[ωB97X-D3(BJ)] reactant complex of the gas-phase ligand exchange Rh(Me-amd)(CO)2 + AlCl3 → RhCl(CO)2 + Al(Me-amd)Cl2, singlet; Me-amd: N,N'-dimethylacetamidinate: Rh-N bond length (bond that breaks during the reaction) = 2.07 Å, MBO(Rh–N) for the bond broken during the reaction = 0.67, Al-Cl bond length (bond that breaks during the reaction) = 2.12 Å, MBO(Al–Cl) for the bond broken during the reaction = 1.08, r_Rh–Cl (bond formed during the reaction) = 3.35 Å, Mayer bond order of the Rh–Cl bond formed in the reaction = 0.08